First-principles data

Q: What does vdW-DF3-opt2 give for rhombohedral O3 Sb1 Tl1 (R$\bar{3}$)?
A: The ΔH$_f$ is -1.3 eV per atom.

Task: estimate the r2SCAN meta-GGA result for AuAlO2 (R-3m).
Answer: volume per atom 11 Å³/atom

Task: estimate the DD-RSH-CAM with spin-orbit coupling result for monoclinic Al1 La1 Nb4 O14 Si1 Sr3 (P2$_1$).
Answer: theoretical band gap 2.8 eV

Task: estimate the r2SCAN meta-GGA result for Y5Nb2O12 (C2/m).
Answer: net spin moment 0.0 μ_B/atom